compound  system  method  remark  result
O vacancy filled by one H in amorphous In-Sn-Zn oxide, In:Sn:Zn atomic ratio 4:1:1  site-averaged  r²SCAN  a learned potential made the glass; not checked against measurements  H incorporation energy per atom in the vacancy, referenced to H2 gas, charge 0 when empty and +1 when filled, Fermi level at the CBM (negative is favorable) -0.72 eV; H incorporation energy per atom in the vacancy, referenced to H2 gas, charge +2 when empty and +1 when filled, Fermi level at the CBM (negative is favorable) 0.28 eV
O vacancy filled by one H in amorphous In-W-Zn oxide, In:W:Zn atomic ratio 3:1:2  site-averaged  r²SCAN  a learned potential made the glass; not checked against measurements  H incorporation energy per atom in the vacancy, referenced to H2 gas, charge 0 when empty and +1 when filled, Fermi level at the CBM (negative is favorable) -0.04 eV; H incorporation energy per atom in the vacancy, referenced to H2 gas, charge +2 when empty and +1 when filled, Fermi level at the CBM (negative is favorable) -0.57 eV
an O vacancy holding one H in amorphous In-Ga-Zn oxide (In:Ga:Zn = 1:1:2)  mean over 3 sites with 2 In + 2 Zn around the site  HSE06  a learned potential made the glass; not checked against measurements  H incorporation energy per atom in the vacancy, referenced to H2 gas, charge +2 when empty and +1 when filled, Fermi level at the CBM (negative is favorable) -0.93 eV